GGA-PBEsol predicts that a Si_Sn center (site 1 of 2) in Sn2In3AuNi6 [Pmm2] (1 in 4) has a ΔE_sub of 0.04 eV. GGA-PBEsol predicts that ordered Ba0.75Sr0.25O2 [Immm] (remark: doubtful: the cell and its end members may not have kept one structure) has a mixing energy relative to BaO2 and SrO2 in the I4/mmm structure of 12.01 meV atom⁻¹. r²SCAN predicts that a (10-10)-oriented surface of Zn3Cu2PtHf3 [P-62m] (5.9 Å film) has a mean density of states in a window of roughly ±0.2 eV centred on EF of 1.023 states/eV per atom. SOGGA predicts that a neutral Co_Mo center in Co3Mo [I4/mmm] (32-atom cell) has a mean density of states in a window of roughly ±0.4 eV centred on EF of 1.218 states/eV per atom, a spin polarization near the Fermi level of -23.36 %, a net magnetic moment of the simulation cell (spin only) of 18.41 μ_B and a max. atomic spin moment ms of 1.531 μ_B. optB88-vdW predicts that a (11-20)-cut slab of Cu2YLaSi2 (about 8 Å thick (on the ordered crystal's own axes)) has an electron work function of 3.77 eV. HSE predicts that a Zr_Ni center (8-fold site) in Ni4Ti3 [R-3] (12.5% Zr) has a mean density of states in a window of roughly ±0.4 eV centred on EF of 0.682 states/eV per atom. DFT-LDA gives a Na_Mg center in chalcopyrite magnesium silicon diphosphide (1 in 16) (remark: doubtful) a net magnetic moment of the simulation cell (spin only) of 0.018 μ_B and a max. atomic spin moment ms of 0.001 μ_B. GGA-PBEsol gives a (10-10)-oriented surface of Co5W [P-62m] (11.3 Å film) a surface energy per unit area of 3.31 J/m^2.